DFT results

| Formula | Symmetry | Case | Method | Remark | Result |
|---|---|---|---|---|---|
| MoS2 | P42/mnm | - | HLE17 | - | near-Fermi-level density of states (DOS, window half-width ≈ 0.2 eV) 0.723 states/eV per atom |
| tetragonal Pd5CdSb | No. 123 | - | LDA | - | near-Fermi-level density of states (DOS, window half-width ≈ 0.2 eV) 0.375 states/eV per atom |
| rhombohedral TiVMo2O6 | No. 146 | uniaxial strain ε = +2% along [0001] | r²SCAN | - | near-Fermi-level density of states (DOS, window half-width ≈ 0.2 eV) 0.357 states/eV per atom; largest local magnetic moment (spin contribution) 1.629 μ_B; σ (uniaxial, tension positive) 3.417 GPa |
| tetragonal FeCoNi4Zn2C2 | No. 139 | - | rMS-RPBEl | - | near-Fermi-level density of states (DOS, window half-width ≈ 0.2 eV) 0.524 states/eV per atom |
| orthorhombic GaBiSe4 | No. 65 | - | PBEsol | - | near-Fermi-level density of states (DOS, window half-width ≈ 0.2 eV) 0.817 states/eV per atom |
| orthorhombic MgTiCdGa | No. 47 | - | LDA+SOC | - | near-Fermi-level density of states (DOS, window half-width ≈ 0.2 eV) 0.487 states/eV per atom; Fermi-surface average of v_F 4.151 10⁵ m/s |
| orthorhombic TaWCu2Rh2 | No. 44 | - | r²SCAN | - | near-Fermi-level density of states (DOS, window half-width ≈ 0.2 eV) 0.901 states/eV per atom |
| monoclinic AuPSe2 | No. 6 | using the AuPS2 cell parameters | PBEsol+D3(BJ) | - | near-Fermi-level density of states (DOS, window half-width ≈ 0.2 eV) 0.336 states/eV per atom; Fermi-surface average of v_F 3.490 10⁵ m/s |
| monoclinic MnRuBr6 | No. 12 | using the CuRuBr6 cell parameters | rev-vdW-DF2 | - | near-Fermi-level density of states (DOS, window half-width ≈ 0.2 eV) 0.768 states/eV per atom; degree of spin polarisation around E_F -22.52 %; largest local magnetic moment (spin contribution) 3.893 μ_B |
| tetragonal Ba2V2O5 | No. 123 | - | r2SCAN-L | - | near-Fermi-level density of states (DOS, window half-width ≈ 0.2 eV) 0.457 states/eV per atom |
| trigonal BaSi2 | - | - | MS1 | - | near-Fermi-level density of states (DOS, window half-width ≈ 0.2 eV) 0.216 states/eV per atom; Fermi-surface average of v_F 5.559 10⁵ m/s |
| tetragonal Cd5Cu | No. 123 | - | WC | doubtful: the k-mesh, or the interpolation on it, may be too coarse | near-Fermi-level density of states (DOS, window half-width ≈ 0.2 eV) 0.381 states/eV per atom |
| tetragonal Ir3Si | No. 140 | biaxial ε_∥ = +3%, (001) plane | r²SCAN | - | near-Fermi-level density of states (DOS, window half-width ≈ 0.2 eV) 0.708 states/eV per atom; energy relative to the unstrained structure 33.89 meV/atom; mean in-plane normal stress in the tension-positive convention 11.85 GPa |
| tetragonal Zr2Co2Sn | No. 127 | uniaxial strain ε = +3% along [001] | BEEF-vdW | - | near-Fermi-level density of states (DOS, window half-width ≈ 0.2 eV) 0.958 states/eV per atom; energy relative to the unstrained structure 5.167 meV/atom; σ (uniaxial, tension positive) 2.970 GPa |
| hexagonal Cu3Bi | No. 194 | using the Cu3Sn cell parameters | SG4 | - | near-Fermi-level density of states (DOS, window half-width ≈ 0.2 eV) 0.267 states/eV per atom |
| PtPd2Ga | P4/mmm | - | HSE06 | - | near-Fermi-level density of states (DOS, window half-width ≈ 0.2 eV) 0.524 states/eV per atom; Fermi-surface average of v_F 5.472 10⁵ m/s |